Calculated properties

the gas-phase dissociative electron attachment e⁻ + HfO2 → HfO⁻ + O / B2GP-PLYP-D3(BJ)//ωB97X-D3(BJ) (remark: not checked against measurements) / Eth (thermochemical, 0 K) 4.97 eV
subsurface interstitial F under the stepped Mo(321) surface, the most weakly bound atom of an adsorbed layer of 5.4 F atoms/nm² (3 per cell), with the others left on the surface, most stable site up to 2.15 Å deep / r2SCAN+rVV10 on rescaled rev-vdW-DF2 geometries (remark: the same calculation in rev-vdW-DF2 missed its lab check on pure metals) / energy referenced to fluorine adsorbed on the surface 5.56 eV
amorphous HfO₂ surface bearing 6.7 OH groups per nm², reaction aniline → aniline* (which only swaps a proton with the surface), surface cell area 1.19 nm² / rev-vdW-DF2//r2SCAN+rVV10 (remark: r2SCAN+rVV10 missed its lab check on barriers; one patch of a glass that a learned potential made; the saddle may be that of another motion; the step only swaps a proton, and leaves the molecule whole) / Ea from the adsorbed state 1.14 eV / transition-state energy referenced to the reactants at infinite separation -0.05 eV
L12 Cu₃Au, r²SCAN geometry / LAK + Boltzmann transport with a constant mean free path (remark: not checked against measurements) / transverse Lorentz-force magnetoresistance Δρ/ρ (mean over three axes, B × MFP = 100 T nm) 2.4 % / transverse Lorentz-force magnetoresistance Δρ/ρ (mean over three axes, B × MFP = 1000 T nm) 44 % / orbital Δρ/ρ (B ∥ I, three-axis average, Bℓ = 100 T nm) 0.53 % / orbital Δρ/ρ (B ∥ I, three-axis average, Bℓ = 1000 T nm) 9.7 %
Ge-doped Si (Fd-3m, 3.9×10²⁰ cm⁻³, 0.781 at.% substitutional Ge), neutral dopants arranged periodically, fixed undoped r2SCAN cell, without spin-orbit interaction / r²SCAN (remark: not checked against measurements) / conduction band velocity normalized to the undoped band's at the level one electron per dopant would reach (corrected for the dopant array's band folding) 1 / spectral weight of the unfolded conduction band at the level corresponding to one electron per dopant 100 % / Ge contribution to the conduction band at the energy reached by filling it with one electron per dopant 0.9 % / wavefunction weight of the undoped conduction band on the replaced atom, at the nominal Fermi level for one electron per impurity atom 0.8 %
ligand-transfer intermediate in the gas-phase reaction MoOCl₄ + AlI₃ → MoOCl₃I + AlClI₂, spin multiplicity 1, containing both the breaking and the forming bonds / PW6B95-D3(BJ)//ωB97X-D3(BJ) (remark: not checked against measurements) / ΔH_298 with respect to the isolated reactants -79.8 kJ/mol
gaseous TaI5, name: tantalum pentaiodide / ωB97M-V//ωB97X-D3(BJ) (remark: not checked against measurements; includes a large, rough spin-orbit shift) / vertical IE 8.75 eV
SiO₂(101) surface (α-cristobalite) bearing 4.9 OH/nm² as single silanols, reaction O-ZrCl3* + H2O + H2O → O-ZrCl2(OH)* + HCl + H2O (co-reactant's ligand exchange; following O-H* + ZrCl4 → O-ZrCl3* + HCl; the grafted Zr is bonded to one O and one OH of the surface), 1.63 nm² supercell / ωB97M-V//r2SCAN+rVV10 (remark: r2SCAN+rVV10 missed its lab check on barriers) / activation barrier from the adsorbed state 1.42 eV / apparent barrier referenced to separated reactants -0.38 eV / Eb,rev referenced to the adsorbed products 0.21 eV / overall energy barrier including desorption (largest rise from any state to a later one) 2.02 eV
NH₂- and NH-covered beta-phase Si₃N₄(0001) (6.0 and 6.0 per nm², respectively), Ga atom (bonded to 3 Cl, and to N of the surface) of intact adsorbed GaCl3, at a coverage of 0.67/nm² / HSE06 ΔSCF on r2SCAN+rVV10 geometries (remark: its lab check passed, but had no case like this; its calibration, in a metal, may not carry over) / Ga 2p3/2 core-electron binding energy (CEBE) from the adsorbate-free substrate's vacuum level on a scale anchored to one measured line 1122.52 eV
Ti substituting for Ni at the Σ3 (112)[1-10] symmetric tilt grain boundary in CsCl-type NiAl, 1.24 solute atoms per nm² / RPBE (remark: not checked against measurements) / segregation energy from the same sort of site in bulk NiAl (negative if bound) at the most stable site -0.61 eV
a-InGaZnO₄ obtained at a quenching rate of 270 K ps⁻¹, O atom (bonded to 1 In and 2 Ga; 3.35 Å from the defect) at an O vacancy (charge +2; the missing O was bonded to 1 In and 3 Zn; nearest metals Zn at 1.9 Å, Zn at 2.1 Å, In at 2.6 Å, Zn at 2.9 Å and Ga at 3.3 Å) / HSE06 on r2SCAN geometries (remark: such values missed their lab check; a learned potential made the glass; includes a lasting rearrangement of the glass) / NQCC C_Q for ¹⁷O 5.09 MHz
clean anatase TiO₂(101) with adsorbed CH₃F, molecular adsorption, coverage 0.86 nm⁻² / HSE06-D3//r2SCAN+rVV10 (remark: not checked against measurements) / adsorption energy, negative when adsorption is favourable -0.58 eV
CCHCO adsorbed on Ir(211) / rev-vdW-DF2 / smallest bond length between C of the adsorbate and Ir of the surface 2.02 Å / length of the longest C-C bond within the adsorbed species 1.48 Å / d(C–H) in the adsorbate 1.10 Å / d(C–O) in the adsorbate 1.21 Å
In-Ga-Zn oxide (amorphous, 2:1:1 metal atomic ratio), In atom (bonded to 5 O; 3.99 Å from the defect) at an O vacancy holding one H (charge -1; as H on metal; the missing O was bonded to 3 In and 1 Zn; nearest metals In at 2.0 Å, In at 2.1 Å, Zn at 2.3 Å, In at 2.5 Å and Zn at 3.3 Å) / LAK on r2SCAN geometries (remark: such values missed their lab check, which had only other elements; a learned potential made the glass; it may ionize in a larger cell; metals trap two of the electrons, and in HSE06 such forms are almost never as stable as charge +1; includes a lasting rearrangement of the glass) / ¹¹⁵In C_Q 199 MHz
Si(100) 2×1 with both atoms of every dimer bearing one Cl, and F in place of 3.4 Cl per nm², removal of one surface atom as SiF(g), 1.18 nm² supercell / RPBE//r2SCAN+rVV10 (remark: not checked against measurements; an upper bound) / ΔE_rem (minimum over sites found, any ligands supplied by the surface) 5.15 eV
one H substituting for O in amorphous In-Ga-Zn oxide (In:Ga:Zn = 3:1:2), electron chemical potential at the CBM, 17 sampled sites that can bind excess electrons / HSE06 (remark: a learned potential made the glass; not checked against measurements) / fraction of sites with stable charge state +1 100 %